{"formula": "Zn₂Ag₂Sr₃As₄", "sg": "No. 164", "xc": "PET-OMAD-S (machine-learned potential)", "modulus of rigidity (Hill average) [GPa]": 31.81, "E_Hill [GPa]": 80.10, "elastic stiffness constant C11 [GPa]": 115.8, "elastic stiffness constant C12 [GPa]": 40.91, "elastic stiffness constant C13 [GPa]": 31.52, "elastic stiffness constant C33 [GPa]": 73.98}